Ru2OsP12 (space group P1) / DFT-LDA (remark: doubtful: it includes the strain energy of another functional's geometry) / ΔH_mix relative to OsP4 (P-1) and RuP4 (P-1) 0.497 meV atom⁻¹